First-principles data

- monoclinic (P21/c) HfO2 with Sn on 6.25% of the cation sites, clamped to the polar phase's (111) plane at +2% biaxial strain, in its own lowest orientation, one quasi-random Hf30Sn2O64 cell: DFT (PBEsol) (remark: not checked against measurements) tr(ε^S)/3 (static, relative) 19.1, strain-clamped static relative permittivity normal to the film, long axis at about 55° and twofold axis at about 55° to the normal, which lies in the obtuse angle 19.8, mean high-frequency relative permittivity 5.11, smallest principal value of εr^S (static) 15.9, intermediate principal static dielectric constant (strain-clamped) 20.2, ε_max^S (static, largest principal value) 21.1
- beta-trisilicon tetranitride, interstitial Ir atom (Ir_i), net spin 1 μB at charge -2 and 0 μB at charge -3, in a metastable form at charge -2: DD-r2SCAN (remark: one charge is never the lowest (negative U)) configuration coordinate displacement ΔQ for the -2/-3 transition 3.48 amu^½ Å, max. atomic displacement, -2/-3 0.26 Å
- bare Mo(110), reaction HfCl4 → HfCl3* + Cl* at a full inhibitor layer of butylphosphonic acid (bound by BuPO3H2 → PC4H10O3* + ½ H2; 5.9 per nm²), 1.54 nm² cell: r2SCAN+rVV10 (remark: not checked against measurements; a product has no bond to the surface, and might desorb; includes a rearrangement of the surface; the inhibitors move aside, over an unknown barrier) final-state energy with products adsorbed, relative to reactants at infinite separation -0.17 eV
- the reaction 3 Ir(Me-amd)(CO)2(g) + 10 SiH2I2(g) → Ir3Si5(s) + 5 SiI4(g) + 3 CH3CHNCH3(g) + 3 CH2NH(g) + 6 CO(g) + 17/2 H2(g), Me-amd: N,N'-dimethylacetamidinate: RPBE//rev-vdW-DF2 (remark: this method missed its lab check, putting depositions too far uphill) reaction energy without zero-point or thermal corrections 1.86 eV, Gibbs reaction energy at 200 °C, all gases at 1 bar each -5.59 eV, Gibbs reaction energy at 300 °C, all gases at 1 bar each -6.98 eV, Gibbs reaction energy at 400 °C, all gases at 1 bar each -8.38 eV